DFT results

Within r2SCAN meta-GGA, interstitial O at the (111) twin boundary in NiSi with the MnP structure (lowest-energy interstitial site, one solute atom per 1.14 nm²) (remark: not checked against measurements) is found to have a segregation energy from its most stable form, which pushes one Ni off its site into an interstice, in bulk NiSi (negative if bound) of -1.97 eV.